DFT results

We ran PBE+D3 on KEuPSe4 (P21/m) and found that its ΔEf is -1.00 eV per atom.
We ran hybrid DFT (HSE06) on Na2MoO4 (Fd-3m) and found that its ΔEf is -2.07 eV per atom. In the lab, it shows a formation enthalpy of -364 kcal/mol (298 K).